Calculated properties

Compound & Symmetry & System & Functional & Remark & Result \\
\hline
Ir-Co-Cu-Al compound IrCoCuAl$_{3}$ & P4mm, #99 & gallium substitutional on aluminum (Ga$_{Al}$) (next to 4 Cu and 4 Ir), 1 in 12 & MACE-MPA-0 (machine-learned potential) & - & substitution energy 0.83 eV \\
Zn$_2$Ag & P6$_3$/mmc & gallium incorporated on the zinc sublattice (6-fold site), 12.5% Ga & GGA-PBEsol & doubtful: the k-mesh, or the interpolation on it, may be too coarse & density of states N(E) averaged over approximately E$_F$ ± 0.4 eV 0.183 states/eV per atom \\
orthorhombic NiGe & Pnma & (010)-oriented surface, 3.4 Å film & LDA & - & density of states N(E) averaged over approximately E$_F$ ± 0.2 eV 0.763 states/eV per atom \\
VGe$_2$Sb & R3m & (11$\bar{2}$0)-oriented surface, 5.4 Å film & GGA-PBEsol & - & density of states N(E) averaged over approximately E$_F$ ± 0.2 eV 0.496 states/eV per atom \\
Re$_3$W$_4$ & I4mm & - & GGA-PBEsol & doubtful: it includes the strain energy of another functional's geometry & formation energy from the elements 0.11 eV per atom \\
Ga2AlP3 & P3m1 & Si substituting for Ga (site 1 of 2), 1 in 8 & GGA-PBEsol & - & lattice parameter a 3.855 Å; unit cell dimension c 9.332 Å; average distance from the impurity site to the 4 nearest atoms 2.286 Å; relative change in volume per atom -1.028 % \\
MoNbTa$_4$C$_6$ & Cm & - & r²SCAN+rVV10 & doubtful: it includes the strain energy of another functional's geometry & formation energy from the elements -0.60 eV per atom \\
InTlS$_2$-III & P6$_3$/mmc & (11$\bar{2}$0)-oriented surface, 5.7 Å film & GGA-PBEsol & - & ionization energy 4.80 eV \\
Sc2BC2 & I4/mmm & neutral B vacancy, under -0.75% of biaxial strain in the (001) plane, 25-atom cell & GGA-PBEsol & - & average nearest-neighbor outward relaxation at the defect site 0.224 Å; largest displacement magnitude among host-lattice atoms 0.224 Å \\
wurtzite AlN & - & cadmium incorporated on the aluminum sublattice, 1 in 18 & PET-OMat-S (machine-learned potential) & - & substitution energy 5.38 eV \\
Si$_2$CGe & R3m & neutral germanium on the carbon site, under +0.5% of biaxial strain in the (0001) plane (on the ordered crystal's own axes), 28-atom cell, from the pure elements & GGA-PBE & - & formation enthalpy -0.70 eV \\
ordered Hf$_{0.5}$Zr$_{0.5}$N & Pmmn & - & GGA-PBE & - & lattice parameter a 3.176 Å; unit cell dimension b 5.474 Å; unit cell dimension c 5.503 Å; mass density 10.34 g cm⁻³; mean nearest-neighbor separation 2.276 Å; min. internuclear distance 2.268 Å \\
ZnPS3 & C2/m & sheet, 3 layers & PBE+D3(BJ) & - & ionization energy 6.00 eV \\
Al$_2$GaLi$_3$O$_6$ & C2/m & neutral lithium on the aluminum site, 36-atom cell, from the pure elements & r²SCAN & doubtful: it includes the strain energy of another functional's geometry & formation enthalpy 7.43 eV \\
L10 FeNi & P4/mmm & (110) surface, 7.0 Å film & GGA-PBEsol & - & work function 4.73 eV \\
In2Al3Ga3As8 & C2 & - & r²SCAN & - & mass density 4.807 g cm⁻³; mean nearest-neighbor separation 2.475 Å; lattice parameter a 11.55 Å; unit cell dimension b 11.58 Å; unit cell dimension c 8.167 Å; conventional unit-cell parameter β 134.9 ° \\
ordered ZnSe$_{0.5}$Te$_{0.5}$ & R3m & (11$\bar{2}$0)-oriented surface, 8.3 Å film & GGA-PBE & - & ionization energy 5.41 eV \\
Nb$_2$O$_5$ & Pmmn & chlorine incorporated on the oxygen sublattice (next to 2 Nb), 5% Cl & GGA-PBEsol & - & lattice parameter a 3.845 Å; unit cell dimension b 13.44 Å; unit cell dimension c 3.848 Å; average distance from the impurity site to the 2 nearest atoms 2.423 Å; relative change in volume per atom 2.149 % \\
CuNiCo & P3m1 & (11$\bar{2}$0)-oriented surface, 4.9 Å film & GGA-PBEsol & - & work function 4.53 eV \\
ordered WGe$_{0.5}$Si$_{1.5}$ & P4mm & (110)-oriented surface, 6.9 Å film & rev-vdW-DF2 & doubtful & density of states N(E) averaged over approximately E$_F$ ± 0.2 eV 0.649 states/eV per atom \\
C & - & boron on a lattice site in a sheet, 3.12% B & r²SCAN & doubtful & work function 5.09 eV \\
PdPt$_2$IrSi$_4$ & Pm & neutral iridium on the platinum site (next to 2 Pd, 2 Pt and 6 Si), 32-atom cell & GGA-PBE & - & density of states N(E) averaged over approximately E$_F$ ± 0.4 eV 0.232 states/eV per atom \\
ordered Ga$_{0.8}$Al$_{0.2}$N & Imm2 & - & GGA-PBE & - & mass density 5.408 g cm⁻³; mean nearest-neighbor separation 1.942 Å; lattice parameter a 3.197 Å; unit cell dimension b 15.99 Å; unit cell dimension c 4.517 Å; average distance from N to its 4 nearest neighbors 1.957 Å \\
ScLuSi$_2$O$_7$ & C2 & - & GGA-PBEsol & - & lattice parameter a 6.625 Å; unit cell dimension b 8.644 Å; unit cell dimension c 4.707 Å \\